Compound; Symmetry; System; Method; Remark; Result
tetragonal HKMg₂Te₂; P4/mmm; -; r²SCAN+rVV10; -; formation energy -0.9 eV per atom
rhombohedral GaInS₃; R3m; -; r²SCAN+rVV10; -; barrier height for layer gliding 1.96 meV/Å²
rhombohedral Hf₈N₁₆Sc₇Sr; R3̄m; -; DFT-r2SCAN; -; net magnetic moment μ 0.0 μB per atom
Mg4Au5Hg2; I4/mmm; -; DFT-r2SCAN; -; net magnetic moment μ 0.0 μB per atom
orthorhombic Cu₂₄Dy₄Na₃O₃₂Pd; Imm2; -; r²SCAN+U; "4f moments left out; the magnetic order is undecided"; "largest site-resolved magnetic moment 0.60 Bohr magnetons; net magnetization 0.02 T; abs(P(E_F)) 99 %; E(lowest non-FM order) − E(FM) -55 meV per magnetic atom"
orthorhombic H₂S₃Si₂; Pnma; P-on-S substitution (P_S); r²SCAN+rVV10, against HSE06's band edges; -; "donor ionization energy 2.42 eV; acceptor level position above E_v 2.27 eV; depth of the defect's deepest level from the nearer band edge 2.25 eV; acceptor PL peak energy 1.90 eV; defect capture barrier E_b (classical) 2.45 eV"
monoclinic Pt₁₄Te₂₅; Cm; -; r²SCAN+D4; -; average volume per atom 25 Å^3/atom
tetragonal AuPdTh₄; I422; -; DFT-r2SCAN; -; formation energy -0.5 eV per atom
orthorhombic AsFe₃O₁₂V₂; Cmcm; -; r²SCAN+U; -; "density ρ 4.18 g/cm³; formation energy with respect to competing phases 5 meV/atom"
triclinic BaCoO₆SrU; P1̄; -; r²SCAN+U; -; average volume per atom 14 Å^3/atom
Ni2Se; P4/nmm; -; revTPSS; -; calculated energy band gap 0.0 eV
Ti9Pt2C8; R-3m; (0001) surface; DFT-r2SCAN; -; surface energy per unit area 1.0 J/m2
rhombohedral Mg₂₂O₂₇Ti₆; R3̄m; -; DFT-r2SCAN; -; "density ρ 3.97 g/cm³; formation energy with respect to competing phases 47 meV/atom; cohesive energy 5.44 eV per atom"
HgZn2SiS5; P1; -; r²SCAN+rVV10; -; average volume per atom 21 Å^3/atom
monoclinic TaTe₄Ti; P2/m; -; r²SCAN+rVV10; -; net magnetic moment μ 0.0 μB per atom
Al3VO6; R-3; -; DFT-r2SCAN; the magnetic order is undecided; "largest site-resolved magnetic moment 1.45 Bohr magnetons; net magnetization 0.00 T"